MgGe<sub>2</sub>S<sub>2</sub>Se (Immm) / r²SCAN / lowest ω<sub>opt</sub>(Γ) (< 0 if imaginary) -146.6 cm-1
Na<sub>2</sub>Li<sub>2</sub>CaP<sub>2</sub> (R-3m), -0.8% uniaxial strain along [1-100] / r²SCAN / ΔE vs. the undeformed cell 0.339 meV per atom / uniaxial tensile stress (negative in compression) -0.703 GPa
BaMgLi<sub>2</sub>V<sub>2</sub>O<sub>8</sub> (P-3) / r²SCAN (remark: without LO-TO splitting) / ω<sub>max</sub>(Γ) 882 cm-1
Mo<sub>3</sub>WN<sub>4</sub> (P-6m2) / r²SCAN / lattice parameter along the a axis 5.719 Å / unit-cell edge length c 2.857 Å / ρ<sub>calc</sub> 10.83 g/cm^3 / average nearest-neighbor distance 2.159 Å / shortest W–neighbor distance in the first coordination shell 2.166 Å / first-shell W bond distance (max.) 2.166 Å
Cu<sub>2</sub>HfAs<sub>2</sub> (P-3m1) / HSE12s / mean atomic volume 17.3 Å^3/atom
In<sub>3</sub>TiAl<sub>2</sub>Sb<sub>6</sub> (Pmm2) / PBEsol+SOC / total magnetic moment per atom 0.08 μB per atom
Al<sub>2</sub>SSe<sub>2</sub> (Imm2) / PET-MAD-S 1.6+D3(BJ) (machine-learned potential) (remark: without LO-TO splitting) / ω<sub>max</sub>(Γ) 495 cm-1
Mg2CdZnTe2Se2 (Pmm2) / HSE06 / average electron effective mass 0.17 m_e